{"compound": "Sn-substituted HfO2 with the tetragonal P42/nmc structure and an Sn cation fraction of 37.5%", "system": "fully relaxed, single Hf20Sn12O64 SQS", "method": "r2SCAN+rVV10", "remark": "the tetragonal cell is distorted, and is tetragonal only on average", "Sn effective coordination number": 5.8, "average bond distance of Sn to its bonded neighbors [Å]": 2.069, "Hf effective coordination number": 6.3, "average bond distance of Hf to its bonded neighbors [Å]": 2.124, "O effective coordination number": 3.1, "average bond distance of O to its bonded neighbors [Å]": 2.105}
{"compound": "amorphous SrTiO3", "system": "reaction Sr-O + H2O → Sr-OH + H-O of one molecule with one Sr-O bond, at one 2.76 Å bond picked for a low transition state, with the attacked Sr bonded to 7 O, and the leaving O to 2 Ti and 2 Sr at angles of 93°, 95° and 135° to the bond", "method": "PBE0-D3(BJ) on r2SCAN+rVV10 geometries", "remark": "barely checked against measurements; a learned potential made the glass; other bonds change too; probably about 0.2 eV too low, to judge by coupled cluster on molecules; the search is unsure in glasses with a metal; the attacked bond doesn't fully break", "energy of the transition state with respect to the separated reactants (free molecule and glass) [eV]": -0.60, "activation energy relative to the molecule's lowest-energy state next to the bond [eV]": 0.25}